Computed values

[r2SCAN+rVV10] Cs₂SiSe₄ in No. 12: distance to the convex hull = 0.0 meV/atom, atomization energy per atom = 3.50 eV atom⁻¹, volumetric mass density = 4.14 g/cm³